Calculations on rutile-type zirconia with r2SCAN+rVV10 (remark: doubtful: it includes the strain energy of another functional's geometry) yield a relative energy E_rel (reference: Pca21 structure) of 62.56 meV atom⁻¹.

Calculations on anatase HfO2 (I41/amd) with DFT-PBEsol yield a relative energy E_rel (reference: Pca21 structure) of 19.65 meV atom⁻¹.